First-principles data

the splitting of a free SiH₂I molecule into neutral SiHI and H fragments was studied in ωB97M-V//ωB97X-D3(BJ) (remark: not checked against measurements), where its bond dissociation energy at 0 K equals 2.39 eV. Within r2SCAN-D4//ωB97X-D3(BJ), the gas-phase dissociation AsH2(OMe) → AsH(OMe) + H (remark: not checked against measurements) is found to have a bond dissociation energy at 0 K of 2.88 eV.